{"formula": "Fe₃Co₅", "sg": "Pmm2", "case": "under uniaxial strain of -0.75% in the [001] direction", "xc": "MACE-MPA-0 (machine-learned potential)", "volume [Å³ per atom]": 11}
{"formula": "V₅Bi₃O₁₄", "sg": "Cm", "xc": "PBE+U", "largest spin moment on one atom [μB]": 1.470}
{"formula": "CdCuO₂", "sg": "P4/mmm", "xc": "SevenNet-l3i5 (machine-learned potential)", "volume [Å³ per atom]": 12}
{"formula": "SnSi₄C₅", "sg": "Cm", "xc": "PET-MAD-S 1.6 (machine-learned potential)", "formation energy [eV per atom]": -0.1}
{"formula": "CuCo₂Ni", "sg": "Pmm2", "xc": "GGA-PBE", "density [g/cm³]": 8.892, "mean distance to the nearest neighbour [Å]": 2.489, "lattice constant a [Å]": 2.497, "lattice constant b [Å]": 4.142, "lattice constant c [Å]": 4.336, "mean distance from the Cu site to its 12 nearest neighbours [Å]": 2.514}
{"formula": "Na₂VF₆", "sg": "C2/m", "xc": "r²SCAN", "remark": "doubtful: it includes the strain energy of another functional's geometry", "energy relative to the P-3m1 structure [meV/atom]": -29.94}
{"formula": "SnGeS₄", "sg": "I4̄", "xc": "PET-OMAD-S (machine-learned potential)", "lowest optical phonon at the zone centre (negative if imaginary) [cm⁻¹]": 76.48}
{"formula": "LaPb₂TaO₆", "sg": "P4/mmm", "xc": "WC", "formation energy [eV per atom]": -2.1}
{"formula": "SrSnS₃", "sg": "R3m", "case": "P = 2 GPa", "xc": "GGA-PBE", "volume [Å³ per atom]": 24}
{"formula": "Co₂PBi", "sg": "P6̄m2", "xc": "GGA-PBEsol", "density [g/cm³]": 9.969, "mean distance to the nearest neighbour [Å]": 2.366, "lattice constant a [Å]": 3.256}
{"formula": "Sc₂AlN₃", "sg": "Immm", "xc": "GGA-PBEsol", "shear modulus (Hill average) [GPa]": 159.3, "Young's modulus (Hill average) [GPa]": 385.7, "Poisson's ratio (Hill average)": 0.210, "longitudinal speed of sound in a polycrystal [km/s]": 10.10, "transverse speed of sound in a polycrystal [km/s]": 6.114}
{"formula": "SnSiO₄", "sg": "P2", "case": "(100)-plane biaxial strain: -0.8%", "xc": "HSE", "calculated smallest direct gap [eV]": 4.010}
{"formula": "Sr₂BiNbO₆", "sg": "P4/mmm", "xc": "GGA-PBEsol", "volume [Å³ per atom]": 15}
{"formula": "SrN₂ (strontium diazenide)", "sg": "I4/mmm", "case": "fixed CaN₂ cell", "xc": "r²SCAN", "lowest optical phonon at the zone centre (negative if imaginary) [cm⁻¹]": 343.9}
{"formula": "CdMgTe₂", "sg": "P3m1", "xc": "LDA", "formation energy [eV per atom]": -0.6}
{"formula": "Bi₄O₃S₃", "sg": "C2", "xc": "PBE+D3(BJ)", "mean distance from the Bi site to its first shell of neighbours [Å]": 2.277}